compound	symmetry	system	theory	remark	result
trigonal Ge1 Zr2	P31m	-	DFT (r2SCAN)	-	density of electronic states g(E) within roughly 0.4 eV on either side of the Fermi level 0.673 states/eV per atom
Zr2TaSe6	P-1	-	SOGGA11	-	density of electronic states g(E) within roughly 0.4 eV on either side of the Fermi level 0.330 states/eV per atom
ScTiRh	P4/nmm	Au substituting for Rh, 1 in 8	r2SCAN+rVV10	-	density of electronic states g(E) within roughly 0.4 eV on either side of the Fermi level 0.866 states/eV per atom
trigonal In1 Ni8 Sc3	P3m1	Va_Sc× defect (next to 12 Ni and 4 Sc), 36-site supercell	hybrid DFT (HSE06)	-	density of electronic states g(E) within roughly 0.4 eV on either side of the Fermi level 0.479 states/eV per atom
orthorhombic Mo1 Nb1 S8 Sn2	Pmm2	Nb_Sn× defect (site 2 of 2), 24-site supercell	rev-vdW-DF2	-	density of electronic states g(E) within roughly 0.4 eV on either side of the Fermi level 0.494 states/eV per atom
monoclinic Ir1 La3 Pt2	C2/m	Ag_Pt defect (site 2 of 2), sublattice concentration 1/12	mBEEF	-	density of electronic states g(E) within roughly 0.4 eV on either side of the Fermi level 0.620 states/eV per atom
monoclinic N6 Nb3 Ta5	C2/m	-	DFT (r2SCAN)	-	density of electronic states g(E) within roughly 0.4 eV on either side of the Fermi level 0.327 states/eV per atom; VRH shear modulus G 167.5 GPa; Young's modulus E in the Hill approximation 427.6 GPa; highest zone-center phonon frequency of the computed cell 628.0 1/cm; E_mix (ref. Nb₄N₃ and Ta₄N₃, both I4/mmm) 9.036 meV per atom; ν (Hill average) 0.276
BaNbP2O8	P-3m1	-	DFT (PBEsol)	-	density of electronic states g(E) within roughly 0.4 eV on either side of the Fermi level 0.364 states/eV per atom; VRH shear modulus G 40.38 GPa; Young's modulus E in the Hill approximation 102.1 GPa; c11 164.0 GPa; c12 70.88 GPa; c13 39.77 GPa
Ti2InN	P63/mmc	-	HISS	-	density of electronic states g(E) within roughly 0.4 eV on either side of the Fermi level 0.320 states/eV per atom
hexagonal Pd2 Sn1	P6̄2m	Pb_Sn defect (11-fold site), 16.7% Pb doping	r2SCAN+SOC	-	density of electronic states g(E) within roughly 0.4 eV on either side of the Fermi level 0.283 states/eV per atom
monoclinic As3 B2 In3 P2	Cm	-	BEEF-vdW	-	density of electronic states g(E) within roughly 0.4 eV on either side of the Fermi level 0.058 states/eV per atom
orthorhombic B4 Co5 La2	Fmmm	-	TM	-	density of electronic states g(E) within roughly 0.4 eV on either side of the Fermi level 0.468 states/eV per atom
YPd5Si	P4/mmm	Ni substituting for Pd (12-fold site), 1 in 20	DFT (PBEsol)	-	density of electronic states g(E) within roughly 0.4 eV on either side of the Fermi level 0.198 states/eV per atom
hexagonal Ag7 Pd2	P6̄2m	Pd_Ag× defect (13-fold site), 27-site supercell	DFT (r2SCAN)	-	density of electronic states g(E) within roughly 0.4 eV on either side of the Fermi level 0.280 states/eV per atom
tetragonal Al1 Ca2 Cu4 Zn3	P4̄m2	Al_Cu× defect (site 3 of 3), 30-site supercell	DFT (r2SCAN)	-	density of electronic states g(E) within roughly 0.4 eV on either side of the Fermi level 0.406 states/eV per atom
Mg12PtIn3	P4/mmm	Cd substituting for In (site 2 of 2), 1 in 6	AM05	-	density of electronic states g(E) within roughly 0.4 eV on either side of the Fermi level 0.409 states/eV per atom
tetragonal SrCuO₂	-	-	r2SCAN+SOC	-	density of electronic states g(E) within roughly 0.4 eV on either side of the Fermi level 0.184 states/eV per atom
cubic Au12 Ge1	Im3̄	Pd_Au defect, sublattice concentration 1/24	WC	doubtful	density of electronic states g(E) within roughly 0.4 eV on either side of the Fermi level 0.358 states/eV per atom
orthorhombic Ba1 Mg4 Pd1	Pmma	-	optB88-vdW	-	density of electronic states g(E) within roughly 0.4 eV on either side of the Fermi level 0.601 states/eV per atom
beta-MoB2	R-3m	Pd substituting for Mo, 7.14% Pd	AM05	-	density of electronic states g(E) within roughly 0.4 eV on either side of the Fermi level 0.265 states/eV per atom
tetragonal Cu1 Ga1 Ta4	P4/mcc	Nb_Ta defect, sublattice concentration 1/16	r2SCAN+SOC	-	density of electronic states g(E) within roughly 0.4 eV on either side of the Fermi level 0.703 states/eV per atom
tetragonal As1 Ni2 P1 Rh2	P4mm	Rh_As× defect, 24-site supercell	OFR2	doubtful: the average over energy may be far from the value at the Fermi level itself, and can even change the other way	density of electronic states g(E) within roughly 0.4 eV on either side of the Fermi level 0.678 states/eV per atom
Ti4AgAl5	P4/mmm	neutral Ti vacancy (site 2 of 2), 40-atom cell	vdW-DF3-opt1	-	density of electronic states g(E) within roughly 0.4 eV on either side of the Fermi level 0.709 states/eV per atom
orthorhombic Ca2 Cu4 Ga3 Mg1	C222	Au_Cu defect (site 2 of 3), sublattice concentration 1/12	DFT (PBEsol)	-	density of electronic states g(E) within roughly 0.4 eV on either side of the Fermi level 0.464 states/eV per atom
tetragonal Ca2 Pd1 Zn7	P4̄m2	Pd_Zn× defect (site 1 of 5), 30-site supercell	DFT (PBEsol)	doubtful	density of electronic states g(E) within roughly 0.4 eV on either side of the Fermi level 0.407 states/eV per atom
trigonal Al5 Co1	P3̄m1	Pb_Al defect (site 2 of 3), sublattice concentration 1/20	DFT (PBEsol)	-	density of electronic states g(E) within roughly 0.4 eV on either side of the Fermi level 0.537 states/eV per atom; electron spin polarization in an energy window around EF -13.53 %; total spin magnetic moment of the cell 1.811 μ_B; maximum spin magnetic moment on a single atom 0.524 μ_B
rhombohedral Ag1 Ba2 Mg3	R3̄m	Zr_Ba defect, sublattice concentration 1/8	DFT (PBEsol)	-	density of electronic states g(E) within roughly 0.4 eV on either side of the Fermi level 0.897 states/eV per atom
Zr2In9	P-3	-	DFT (r2SCAN)	-	density of electronic states g(E) within roughly 0.4 eV on either side of the Fermi level 0.413 states/eV per atom
L11-ordered AuCu	-	Cd_Au defect, sublattice concentration 1/16	r2SCAN+rVV10	-	density of electronic states g(E) within roughly 0.4 eV on either side of the Fermi level 0.297 states/eV per atom
tetragonal B1 La1 N1 Rh1	P4/nmm	-	SCAN+rVV10	-	density of electronic states g(E) within roughly 0.4 eV on either side of the Fermi level 0.192 states/eV per atom
orthorhombic Au5 Ba2 Pt5	Pmmm	Hg_Au defect (next to 2 Au and 4 Pt), 10% Hg doping	DFT (r2SCAN)	-	density of electronic states g(E) within roughly 0.4 eV on either side of the Fermi level 0.396 states/eV per atom
Ni3C	R-3c	-	TM	-	density of electronic states g(E) within roughly 0.4 eV on either side of the Fermi level 0.627 states/eV per atom